{"formula": "Cu2Au4Zn", "sg": "I4/mmm", "xc": "r²SCAN", "CIE L*": 87, "redness (a*)": 1, "CIELAB yellow-blue coordinate b*": 9, "C*": 10}
{"formula": "LaYMg2Au4", "sg": "R-3m", "xc": "r²SCAN", "CIE L*": 81, "redness (a*)": 1, "CIELAB yellow-blue coordinate b*": 17, "C*": 17}